Calculated properties

r2SCAN meta-GGA gives an O atom (bonded to 1 In and 2 Ga; to 1 In, 2 Ga and 1 Zn without the defect; 2.37 Å from the defect) at an O vacancy (charge +2; the missing O was bonded to 1 In and 2 Ga; nearest metals In at 1.9 Å, Ga at 2.5 Å, Ga at 2.6 Å, Ga at 3.0 Å and Ga at 3.3 Å) in a-In–Ga–Zn–O with cation ratio In:Ga:Zn = 2:3:1 (remark: such values missed their lab check; a learned potential made the glass) a nuclear quadrupole coupling constant C_Q of ¹⁷O of 4.37 MHz and an EFG tensor asymmetry of 0.86.
r2SCAN meta-GGA predicts that an O atom (bonded to 3 In and 1 Ga; 3.59 Å from the defect) at interstitial H (charge +1; as a hydroxyl; nearest metals In at 2.3 Å, Ga at 2.4 Å, Ga at 2.7 Å, In at 3.0 Å and In at 3.2 Å) in amorphous indium gallium oxide with an atomic In:Ga ratio of 2:1 (remark: such values missed their lab check; a learned potential made the glass) has a nuclear quadrupole coupling constant C_Q of ¹⁷O of -2.22 MHz and an EFG tensor asymmetry of 0.50.
r2SCAN meta-GGA predicts that an O atom (bonded to 2 Ga at 1.79 to 1.80 Å) in a-In–Ga–Zn–O with cation ratio In:Ga:Zn = 1:1:2 (defect-free, melt-quenched sample 7) (remark: such values missed their lab check; a learned potential made the glass; the sign means little, as η is near 1) has a nuclear quadrupole coupling constant C_Q of ¹⁷O of 4.47 MHz and an EFG tensor asymmetry of 0.93.
HSE06 on r2SCAN geometries gives an O atom (bonded to 1 In, 1 Ga and 2 Zn; 3.52 Å from the defect) at interstitial H (charge -1; as a hydroxyl; nearest metals Ga at 2.3 Å, Zn at 2.3 Å, Zn at 2.6 Å, Zn at 2.7 Å and Zn at 2.8 Å) in amorphous In-Ga-Zn oxide (In:Ga:Zn = 1:3:6) (remark: such values missed their lab check; a learned potential made the glass; metals trap two of the electrons, and in HSE06 such forms are almost never as stable as charge +1) a nuclear quadrupole coupling constant C_Q of ¹⁷O of 1.59 MHz.
HSE06 on r2SCAN geometries predicts that an O atom (bonded to 5 In; 2.35 Å from the defect) at an O vacancy holding one H (charge +1; as H on metal; the missing O was bonded to 3 In; nearest metals In at 2.1 Å, In at 2.2 Å, In at 2.3 Å, In at 3.1 Å and In at 3.2 Å) in amorphous In2O3 (a-In2O3) (remark: such values missed their lab check; a learned potential made the glass) has a nuclear quadrupole coupling constant C_Q of ¹⁷O of -3.29 MHz.
LAK on r2SCAN geometries gives an O atom (bonded to 3 In and 1 Ga; 3.07 Å from the defect) at interstitial H (charge +1; as a hydroxyl; nearest metals Zn at 2.4 Å, Ga at 2.5 Å, Zn at 2.5 Å, In at 2.9 Å and In at 3.1 Å) in a-In–Ga–Zn–O with cation ratio In:Ga:Zn = 3:2:1 (remark: such values missed their lab check; a learned potential made the glass) a nuclear quadrupole coupling constant C_Q of ¹⁷O of -2.51 MHz.
r2SCAN meta-GGA gives an O atom (bonded to 2 In and 1 Ga; to 2 In and 2 Ga without the defect; 3.47 Å from the defect) at interstitial H (charge +1; as a hydroxyl; nearest metals Ga at 2.4 Å, Ga at 2.5 Å, In at 2.6 Å, Ga at 2.9 Å and In at 3.3 Å) in amorphous indium gallium oxide with an atomic In:Ga ratio of 1:2 (remark: such values missed their lab check; a learned potential made the glass; includes a lasting rearrangement of the glass) a nuclear quadrupole coupling constant C_Q of ¹⁷O of 4.96 MHz and an EFG tensor asymmetry of 0.78.
r2SCAN meta-GGA predicts that an O atom (bonded to 4 In; 3.68 Å from the defect) at interstitial H (charge +1; as a hydroxyl; nearest metals In at 2.5 Å, Ga at 2.5 Å, Zn at 2.9 Å, In at 2.9 Å and In at 3.1 Å) in amorphous In-Ga-Zn oxide (In:Ga:Zn = 5:1:3) (remark: such values missed their lab check; a learned potential made the glass; includes a lasting rearrangement of the glass) has a nuclear quadrupole coupling constant C_Q of ¹⁷O of 3.52 MHz and an EFG tensor asymmetry of 0.39.